First-principles data

* TlGaS2 (P-6m2): LDA formation energy from the elements -0.46 eV atom⁻¹